Calculated properties

(001) triclinic WLiNa₃O₅ surface [P-1], film 14.1 angstroms in thickness
functional: HSE
γ_surf: 0.51 J m-2

TiAgCuAl [P4mm], (110) surface, 8.0 Å film
functional: EAM (force field)
γ_surf: 1.22 J m-2

(10-10) H-phase AlTi₂N surface, film 12.8 angstroms in thickness
functional: r²SCAN
γ_surf: 2.78 J m-2

Nb5In2 [C2/m], (001) surface, 14.7 Å film
functional: GGA-PBEsol
γ_surf: 2.22 J m-2